Simulation summary

We ran r2SCAN+D3(BJ) on Hf2ZrS5Se (Cm) and found that its mean distance from S to its 3 nearest neighbours is 2.548 Å.